Computed values

Formula  Method  Remark  Enthalpy of reaction at 298 K [kJ mol⁻¹]
protolytic cleavage of a ligand from MoI4 by HN(CH3)2 yielding Mo(N(CH3)2)I3 and HI in the gas phase  r2SCAN-D4//ωB97X-D3(BJ)  the same calculation in ωB97M-V missed its lab check on transition metals' reaction enthalpies  21.3
gas-phase ligand exchange Ru(CH3)Cp(CO)2 + GeH4 → RuHCp(CO)2 + GeH3CH3  r2SCAN-D4//ωB97X-D3(BJ)  not checked against measurements  -53.7
metathesis reaction PtHF5 + BH3 → PtH2F4 + BH2F in the gas phase  r2SCAN-D4//ωB97X-D3(BJ)  not checked against measurements; a species has a lower, rearranged form; strong spin-orbit coupling is left out  -500.7
IrCl(CO)3 + SiH3N(CH3)2 → Ir(N(CH3)2)(CO)3 + SiH3Cl (ligand exchange, gas phase)  PBE0-D3(BJ)//ωB97X-D3(BJ)  not checked against measurements  46.6